Q: What does a mean-field microkinetic model on RPBE//rev-vdW-DF2 (worse than guessing on published processes) give for Co grown on Co(0001) by thermal ALD from Co(EtCp)2 and H2O (doses: 10 Pa for 2 s then 100 Pa for 10 s, with 5 s purges) (remark: this model missed its lab check; the model has no sink for the precursor's carbon, so any that stays limits growth; saturation is unsure, as dense layers rebuild the surface; no growth of Co, with solid Co3O4 favoured; that may be false, as this functional puts deposition too far uphill)?
A: The net Co growth per cycle at 400 °C is 0.00 atoms/nm².